Simulation summary

We ran r²SCAN on a Ga atom (bonded to 5 O; 2.76 Å from the defect) at interstitial H (charge +1; as a hydroxyl; nearest metals Ga at 2.3 Å, Zn at 2.4 Å, Zn at 2.5 Å, Ga at 2.7 Å and Ga at 2.8 Å) in amorphous ternary oxide containing gallium and zinc in a mole ratio of 1 to 1 (remark: such values missed their lab check; a learned potential made the glass) and found that its ⁷¹Ga quadrupole coupling C_Q (eQV_zz/h) is -19.7 MHz and its EFG asymmetry parameter η is 0.15. We ran HSE on a Si vacancy near the Al2O3/4H-SiC(0001) interface (3.3 Å into the 4H-SiC from interface 1, the Si face, (0001), of 4H-SiC against Al2O3, at a site bonded to 4 C) (remark: one site in one model) and found that its total spin magnetization in charge state -2 is 2 Bohr magnetons, its shortest C–C internuclear distance across the vacancy with defect charge q = -2 is 3.28 Å and its Hirshfeld spin population of the most spin-polarized atom, C, charge state -2 is 0.49 Bohr magnetons. When SiH4* on CoSi2(111) (Si-terminated) with 9.9 Cl per nm² pre-adsorbed (1.12 nm² cell) is calculated with rev-vdW-DF2 (remark: the surface itself rearranges; the layer has a lower arrangement that the search missed; may include a further rebuilding of the surface), the intra-adsorbate Si–H bond length is 1.49 Å. When the nearest metal to an H on metal at interstitial H (charge -1) in amorphous In-Ga-Zn oxide (In:Ga:Zn = 3:1:2) is calculated with r²SCAN (remark: such values missed their lab check; a learned potential made the glass; some sites aren't minima in HSE06; some sites include a lasting rearrangement of the glass; most sites probably have a lower form), the zinc-67 quadrupolar coupling magnitude C_Q averaged across 13 sites where the atom is zinc is 14.9 MHz, the smallest absolute ⁶⁷Zn quadrupole coupling constant C_Q among 13 sites occupied by Zn is 9.7 MHz, the largest absolute ⁶⁷Zn NQCC (C_Q) of 13 sites with Zn in that position is 24.1 MHz, the SD (1σ) of abs(C_Q) for ⁶⁷Zn over 13 Zn sites is 4.8 MHz, the ⟨abs(C_Q)⟩ of ⁶⁷Zn over 6 sites bonded to 3 O and 1 H is 15.7 MHz and the ⟨abs(C_Q)⟩ of ⁶⁷Zn over 7 sites bonded to 4 O and 1 H is 14.3 MHz. We ran HSE06 on r2SCAN geometries on a Zn atom (bonded to 3 O; to 4 O without the defect; 1.66 Å from the defect) at an O vacancy (charge 0; the missing O was bonded to 2 Ga and 1 Zn; nearest metals Ga at 1.4 Å, Zn at 1.7 Å, Ga at 1.8 Å, Zn at 3.3 Å and Ga at 3.5 Å) in amorphous ternary oxide containing gallium and zinc in a mole ratio of 2 to 1 (remark: such values missed their lab check; a learned potential made the glass) and found that its C_Q(⁶⁷Zn) is 14.7 MHz. When Cl on O's site in amorphous In-Ga-Zn oxide (In:Ga:Zn = 1:1:4) (charge +1, as a chloride ion, with Cl bonded to Zn at 2.28 Å, Zn at 2.57 Å, In at 2.91 Å) is calculated with r²SCAN (remark: a learned potential made the glass), the ω_max of the defect (harmonic, host fixed) is 274 cm^-1 and the QTAIM charge of that Cl atom is -0.68 e. When the reaction CoCp(CO)2 → Co(C5H5)(CO)* + CO (neutral ligand's displacement) on hydroxylated α-Al2O3(0001) with 15.3 bridging OH/nm² (1.37 nm² cell) is calculated with r2SCAN+rVV10 (remark: a structure isn't fully relaxed; its electronic state is in doubt), the d(Co–O) at the TS (bond formed) is 2.19 Å, the TS bond length of the Co–C bond that is cleaved is 2.43 Å and the lower limit of the transition-state imaginary frequency is 132 cm^-1. We ran r²SCAN on an O atom (neighbours Ga at 1.87 Å (which has 4 O), Zn at 2.03 Å (4 O), In at 2.06 Å (3 O), Zn at 2.17 Å (4 O); 3.27 Å from the defect) at an O vacancy (charge +2; the missing O was bonded to 2 In and 2 Zn; nearest metals In at 2.4 Å, In at 2.4 Å, Zn at 2.6 Å, Zn at 3.4 Å and Zn at 3.5 Å) in non-crystalline In–Ga–Zn oxide with [In]:[Ga]:[Zn] = 2:1:3 (remark: such values missed their lab check; a learned potential made the glass) and found that its ¹⁷O quadrupole coupling constant (C_Q) is -3.68 MHz and its EFG asymmetry parameter η is 0.46. When tungsten replacing indium neighboring antisite gallium on the zinc sublattice (W_{In}–Ga_{Zn}) in IGZO (space group #10) (with its cations ordered, on the In site with 6 O neighbours at a mean 2.19 Å, net spin 1 μB at charge +3 and 2 μB at charge +2) is calculated with DD-r2SCAN (remark: the pair isn't bound at some charges), the trap level Et − Ev (+3/+2) is 2.80 eV and the trap depth Ec − Et (+3/+2) is 1.29 eV. When the reaction O-H* + AlCl3 → O-AlCl2* + HCl (first ligand exchange) on hydroxylated monoclinic ZrO2(-111), with 2.3 terminal OH, 2.3 bridging OH and 2.3 H2O per nm² (1.33 nm² cell) is calculated with HSE06-D3(BJ)//r2SCAN+rVV10 (remark: not checked against measurements; other bonds change too), the energy of reaction ΔEr (reactants and products both separated) is -2.22 eV, the reaction energy from isolated reactants to adsorbed products (before desorption) is -2.89 eV and the energy cost of releasing the product molecule from the surface into the gas phase is 0.67 eV. We ran ωB97M-V//ωB97X-D3(BJ) on gaseous NbCl3(OiPr) (name: trichloro(isopropoxo)niobium) (remark: not checked against measurements) and found that its first adiabatic ionization energy is 6.98 eV. We ran r2SCAN with HSE06 band edges on vanadium replacing aluminum in luzonite Ga0.75Al0.25As (an ordered alloy) (remark: such peaks were too low in GaN; this method missed its lab check on levels) and found that its PL peak position for radiative hole capture by the -1 charge state is 1.33 eV. We ran LAK on r2SCAN geometries on an In atom (bonded to 5 O; 3.75 Å from the defect) at an O vacancy (charge 0; the missing O was bonded to 1 In and 3 Zn; nearest metals In at 1.5 Å, Zn at 1.9 Å, Zn at 2.2 Å, Zn at 2.9 Å and Zn at 3.3 Å) in amorphous ternary oxide containing indium and zinc in a mole ratio of 1 to 1 (remark: such values missed their lab check, which had only other elements; a learned potential made the glass) and found that its quadrupole coupling constant C_Q of ¹¹⁵In is -108 MHz. When polar orthorhombic (Pca21) ZrO2 with Sr on 6.25% of the cation sites and Nb on 12.5% of the cation sites (stress-free, one quasi-random Zr26Nb4Sr2O64 cell, lowest unconstrained path found for polarization reversal in 32 formula units) is calculated with HSE06 on r2SCAN+rVV10 geometries (remark: not checked against measurements), the polarization switching barrier is 11.8 meV per formula unit. We ran DD-r2SCAN on a missing scandium atom (v_{Sc}) in cubic scandium(III) oxide (space group #206) (on the Sc site with 6 O neighbours at a mean 2.12 Å, net spin 1 μB at charge 0 and 0 μB at charge -1) (remark: one charge is never the lowest (negative U); such barriers missed their lab check, and real ones can be far lower) and found that its classical barrier to electron trapping by the defect in charge state 0, from configuration-coordinate curves is 1.20 eV, its Marcus barrier for electron capture in charge state 0 is 1.06 eV and its Marcus barrier for valence-band hole capture by the -1 charge state is 0.12 eV. When the amorphous phase of Ti54N36O10 (melt-quenched) is calculated with r2SCAN on PBEsol geometries (remark: one sample is partly crystalline; a learned potential made the glass), the estimated proportion of the projected density of states (PDOS) at EF due to Ti is 93 %, the estimated proportion of the projected density of states (PDOS) at EF due to N is 5 % and the estimated proportion of the projected density of states (PDOS) at EF due to O is 2 %. When magnesium replacing aluminum neighboring hafnium replacing aluminum (Mg_{Al}–Hf_{Al}) in aluminum nitride (in its lowest form at each charge) is calculated with HSE (remark: not checked against measurements), the lowest principal value of the defect elastic dipole, q = +1, Fermi energy at the valence-band maximum (expansion positive) is 15.6 eV, the middle of the three eigenvalues of the elastic dipole P, charge state q = +1, Fermi level pinned at the VBM, P > 0 for expansion is 18.2 eV and the elastic dipole tensor, max. principal value (q = +1, EF at VBM, > 0 for expansion) is 18.4 eV. We ran rev-vdW-DF2 on outward diffusion of O at the Ru(10-10) surface (the most weakly bound atom of an adsorbed layer of 14.4 O atoms/nm² (10 per cell), with the others left on the surface, from its most stable site up to 2.15 Å deep to that on the surface) (remark: not checked against measurements) and found that its overall ΔE‡ (no ZPE correction) is 0.87 eV, its zero-point energy correction to the barrier is -0.05 eV and its ν0(300 °C) is 1e+13 s⁻¹. When NH2O⁻-induced rupture of the Si–C bond of SiF3-CH2SiH3 (a molecular model of SiC or SiCO) in aqueous media (3 further explicit waters, etchant at 1 mol/L, associative path) is calculated with ωB97M-V/SMD//B3LYP-D4 (remark: this method missed its lab check; no saddle was found, so a constrained structure stands in for it), the E_elec rel. to isolated reactants (TS1, Si-O formation, 2 × H transfer) is -4.9 kJ/mol. When the gas-phase dissociative ionization e⁻ + NbCl5(OMe2) → NbCl4(OMe2) + Cl⁺ + 2 e⁻ is calculated with r2SCAN-D4//ωB97X-D3(BJ) (remark: not checked against measurements), the 0 K thermochemical limit for the reaction is 16.12 eV. We ran r2SCAN+rVV10//rev-vdW-DF2 on AlHBr adsorbed on Al-terminated D023-ZrAl3(110) (remark: the same calculation in rev-vdW-DF2 missed its lab check) and found that its ΔE_form with Al(s) and HBr(g) as reference states is -2.00 eV. When acid hydrolysis of the Ga–N bond in the GaN cluster model GaF2(H2O)-NHGa(OH)2(H2O) by aqueous H3O⁺ (3 further explicit waters, etchant at 1 mol/L, hydrolysis) is calculated with ωB97M-V/C-PCM//B3LYP-D4 (remark: this method missed its lab check; the metal has fewer neighbors than in many solids, so may react far more easily than its film; the metal may hold too few waters; ωB97M-V's barriers on metals are below measured ones; forms with a further bridge, which can be much lower, were left out), the maximum Gibbs energy rise from the reactants or any minimum to a later transition state at 25 °C is 85.5 kJ/mol and the base-10 logarithm of the per-bond Eyring rate in s⁻¹ at 25 °C and an etchant concentration of 1 mol L⁻¹ is -2.2. When the reaction Cu(hfac)(vtms)(g) + 3/2 (CH3)3CNH2(g) → Cu(s) + 1/2 Hhfac(g) + vtms(g) + 3/2 CH3C(CH2)CH3(g) + 3/2 HCN(g) + CO(g) + 3 HF(g) (Hhfac: hexafluoroacetylacetone (enol), hfac: hexafluoroacetylacetonate, vtms: vinyltrimethylsilane, SiC5H12) is calculated with RPBE//rev-vdW-DF2 (remark: this method missed its lab check, putting depositions too far uphill), the reaction energy from total electronic energies is 2.27 eV, the thermodynamic driving force as ΔG of reaction at 200 °C, each gas at 1 bar is -2.87 eV, the thermodynamic driving force as ΔG of reaction at 300 °C, each gas at 1 bar is -3.83 eV and the thermodynamic driving force as ΔG of reaction at 400 °C, each gas at 1 bar is -4.79 eV. When manganese replacing indium (Mn_{In}) in indium(III) phosphide (charge -1, spin 5/2, about Td symmetry, nucleus: In with 4 P at 2.55 to 2.56 Å, 7.22 Å from the atom with the most spin, mean of 12 alike) is calculated with PBEsol on HSE06 geometries (remark: the isotropic part lacks core polarization), the isotropic part of the ¹¹⁵In hyperfine interaction is 1.73 MHz and the b(¹¹⁵In) (A∥ = a + 2b) is 0.05 MHz. We ran r2SCAN with a full core hole on an O atom (neighbours Zn at 1.96 Å (which has 4 O), Zn at 1.97 Å (4 O), Zn at 2.02 Å (4 O), Zn at 2.07 Å (4 O)) in amorphous Ga-Zn oxide (Ga:Zn = 1:5) (defect-free, quenched sample 4, 1 eV broadening, energy scale calibrated to ZnO's measured peak) (remark: not checked against measurements; a learned potential made the glass) and found that its O K-edge absorption cross section at the 1st of 2 peaks is 1.14 Mb and its X-ray absorption cross-section σ at the 2nd of 2 O K-edge peaks is 0.40 Mb. When the reaction Zr(NMe2)* + 3 F* → Zr vacancy + ZrF3(NMe2)(g) at a top Zr atom (originally bonded to 6 F) on glassy ZrF4 (1.39 nm² cell) is calculated with ωB97M-V//r2SCAN+rVV10 (remark: not checked against measurements; one site of one small amorphous model), the desorption energy (E_des) of the etch product is 3.37 eV. When manganese replacing silicon (Mn_{Si}) in molybdenum disilicide (space group #139) (rich limits set by the pure elements or spontaneous vacancies, ignoring other compounds) is calculated with optB86b-vdW on r2SCAN geometries (remark: not checked against measurements; may not be converged with the cell's size), the solution energy of Mn under Mo-rich conditions, relative to bulk Mn is 1.03 eV and the solution energy of Mn under Si-rich conditions, relative to bulk Mn is 1.72 eV. When iridium replacing titanium (Ir_{Ti}) in titanium monocarbide (space group #225) is calculated with RPBE on r2SCAN geometries (remark: not checked against measurements), the solution energy of Ir relative to bulk Ir and bulk Ti is 3.53 eV. We ran rev-vdW-DF2 on the reaction RhCl(PF3)2* + Al* → Rh(PF3)2* + AlCl* on Rh(100) (remark: the barrier may be far too high, as the path may not begin at the reactant's lowest pose) and found that its breaking Rh-Cl bond distance at the TS is 3.50 Å, its dTS(Cl-Al), forming bond is 2.71 Å, its rigid-slab imaginary frequency at the first-order saddle point, given as a positive number is 117 cm^-1, its transition-state net Bader charge of the adsorbate is 0.82 e and its ZPVE correction to the forward barrier height is 0.00 eV. We ran r2SCAN molecular dynamics on the recoil ejection of HCl from the surface of α-cristobalite SiO2(101) with 4.9 single silanols per nm² after addition of 4.9 HCl per nm² (kick along the outward normal to the group HCl as a whole, which has no covalent bonds to the surface and whose H lies 0.34 Å below the highest atom, 1.63 nm² cell at 0 K, one trajectory after a recoil of 0.6858 eV) and found that its potential energy gain after 28.3 fs is 0.07 eV, its potential energy gain after 56.8 fs is 0.17 eV, its potential energy gain after 89.8 fs is 0.25 eV, its potential energy gain after 128.8 fs is 0.32 eV, its potential energy gain after 170.8 fs is 0.35 eV and its potential energy gain after 220.3 fs is 0.38 eV. We ran rev-vdW-DF2 on atomic H adsorbed on Al-terminated Al3Ta(110) precovered with 2.9 I per nm² (1.4 nm² cell) and found that its Bader net charge Q_ads is -0.41 e, its ΔΦ_ads is 0.02 eV and its ω_max of the adsorbate (harmonic) is 1744 cm^-1. We ran LDA on polar orthorhombic (Pca21) HfO2 with Nd on 6.25% of the cation sites and compensating vacancies on 1.56% of the O sites ((001) film at 0% biaxial strain, one quasi-random Hf30Nd2O63 cell, uniform polarization reversal with oxygen crossing the cation planes, through Pbcm) (remark: not checked against measurements) and found that its polarization switching barrier is 154.6 meV per formula unit, its energy difference between the reversed and initial states at fixed dopant positions is 4.1 meV per formula unit and its half of the polarisation reversal 2P_s along the c-axis is 66.4 μC/cm2.